Computed values

According to optB88-vdW//r2SCAN+rVV10, the reaction O-H* + MoOCl4 → O-MoOCl3* + HCl at a full inhibitor layer of acetylacetone (enol) (bound by Hacac + OH* → C5H7O2* + H2O; 3.6 per nm²) on a-Al2O3 (7.2 OH/nm²) (surface cell area 1.11 nm²) (remark: not checked against measurements; a product has no bond to the surface, and might desorb; one patch of a glass that a learned potential made; the slab has a lower form) has a ΔEr for forming the adsorbed products from the non-interacting reactants of 0.84 eV and an E(separated products) − E(separated reactants) of -0.09 eV.
According to HSE06-D3(BJ)//r2SCAN+rVV10 with a CCSD(T) cluster correction, the etch step (*N)2(*NH)Si(SH) + HF(g) + H2O(g) → (*N)2(*NH)SiF + H2O(g) + H2S(g) (HF replacing SH, with H2O as the proton's relay) on β-Si3N4(0001) with 6.0 NH2 and 6.0 NH per nm² (1.50 nm² cell) (remark: not checked against measurements) has a net energy change from isolated reactants to isolated products of -0.85 eV, an energy of the adsorbed products relative to the separated reactants of -1.47 eV and a total desorption energy of the two gaseous products of 0.62 eV.
At the optB88-vdW//rev-vdW-DF2 level, ring scission of cyclo[CCCHCHCHCH]* giving the open chain CCHCHCHCHC* on Si-terminated Mo3Si(110) (remark: not checked against measurements) shows a reaction energy relative to isolated adsorbed species, without coadsorbate interactions of 0.56 eV.
According to RPBE//rev-vdW-DF2, Ta(NH3)Cl* → Ta(NH3)* + Cl* on the N-terminated ε-TaN(10-11) surface (remark: this method puts whole depositions too far uphill) has a reaction energy relative to isolated adsorbed species, without coadsorbate interactions of 0.27 eV.
At the r2SCAN+rVV10 level, the reaction GeCl4 → GeCl3* + Cl* (opening one of the surface's Si-O bonds) on dehydrated amorphous SiO2 with 1.4 free OH groups per nm² and strained, exposed Si atoms (surface cell area 1.45 nm²) (remark: not checked against measurements; one patch of a glass that a learned potential made; the slab has a lower form) shows a ΔEr for forming the adsorbed products from the non-interacting reactants of -1.02 eV.
At the RPBE//rev-vdW-DF2 level, AlBr3(ads) → AlBr2(ads) + Br(ads) on Al-terminated γ-TiAl(110) (remark: this method puts whole depositions too far uphill) shows a reaction energy relative to isolated adsorbed species, without coadsorbate interactions of -0.03 eV.
According to r2SCAN+rVV10//rev-vdW-DF2, the elementary step AlF2* + * → AlF* + F* on Al3Ta(110) with Al termination (remark: this method puts whole depositions too far uphill) has a reaction energy relative to isolated adsorbed species, without coadsorbate interactions of 0.87 eV.
According to optB88-vdW//r2SCAN+rVV10, the reaction MoO2Br2 → MoO2Br* + Br* on clean Ru(0001) surface (surface cell area 1.01 nm²) (remark: not checked against measurements) has a ΔEr for forming the adsorbed products from the non-interacting reactants of -3.67 eV.
According to optB88-vdW//rev-vdW-DF2, CCCHCO* → CHCO* + C2* on W(110) (remark: not checked against measurements) has a reaction energy relative to isolated adsorbed species, without coadsorbate interactions of -0.86 eV.
At the r2SCAN+rVV10 level, the reaction Ru(tmm)(CO)3 → Ru(tmm)(CO)2* + CO (Ru(tmm)(CO)3 = tricarbonyl(trimethylenemethane)ruthenium) at a full inhibitor layer of 3-hexyne (bound by hexyne + H* → C6H11*; 2.8 per nm²) on Cu2O(100) with 5.6×10¹⁴ cm⁻² bridging OH (copper native oxide model) (surface cell area 1.43 nm²) (remark: not checked against measurements; the separated products may be too high) shows an E(separated products) − E(separated reactants) of 1.89 eV.
According to RPBE//r2SCAN+rVV10, the etch step HF(g) → F (on 2 In) + H (on 1 O) (HF splitting its H-F bond, starting over In and O) on bare (111) surface of cubic bixbyite In2O3 (cell area 1.78 nm²) (remark: not checked against measurements) has an E_rxn (product minus isolated reactants) of -1.47 eV.
At the RPBE//rev-vdW-DF2 level, the reaction CHC* → C2* + H* on Co/Si-terminated CoSi(100) (remark: not checked against measurements) shows a reaction energy relative to isolated adsorbed species, without coadsorbate interactions of 0.64 eV.